PBEsol predicts that a (100)-oriented ZrHfO4 surface (space group P21, monoclinic) (10.1 Å film) has an ionization potential (IP) of 7.3 eV. SCAN predicts that Al4Sb3P (space group P-43m) has a computed energy band gap of 1.1 eV. r2SCAN0 predicts that TiHfGe2O8 (space group P-1, triclinic) (remark: doubtful: it includes the strain energy of another functional's geometry) has an energy of mixing ΔE_mix (reference states: TiGeO4 and HfGeO4, both in space group P21/c) of 7.192 meV atom⁻¹. SevenNet-l3i5 (machine-learned potential) predicts that a (001)-oriented Ga3Os surface (space group P42/mnm, tetragonal) (10.1 Å film) has an E_surf of 1.0 J/m2. PBEsol gives CoAgCu (space group P3m1) (remark: not the ground state) a DOS near EF (about ±0.2 eV) of 0.862 states/eV per atom, a mean Fermi velocity ⟨vF⟩ of 3.693 10⁵ m/s, a spin polarisation near the Fermi level of -64.05 % and a largest local spin magnetic moment μ_spin of 1.677 Bohr magnetons. PBE gives a (010)-oriented Nb2TaN3 surface (space group Cm, monoclinic) (8.8 Å film) a computed energy band gap of 0.0 eV. rSCAN predicts that an isolated sheet of PtS2 (space group P-3m1, trigonal) (3 layers) has an E_vac − E_CBM of 5.0 eV. HSE06 predicts that LiS (space group P-62m) has a computed energy band gap of 1.0 eV.